First-principles data

Compound, Space group, Theory, Remark, Formation energy [eV per atom], measured
WOCl2, C2/m, rev-vdW-DF2, -, -1.47, WOCl2 (phase not stated): formation enthalpy = -648 kJ/mol (298 K)
orthorhombic Cr-Au compound Cr3Au, No. 65, DFT (PBEsol), not the ground state; doubtful, 0.31, -
Sc4InSnC2, P-6m2, PET-OMAD-S (machine-learned potential), -, -0.67, -
rhombohedral AsLuO3, No. 160, DFT (PBEsol), -, -2.43, -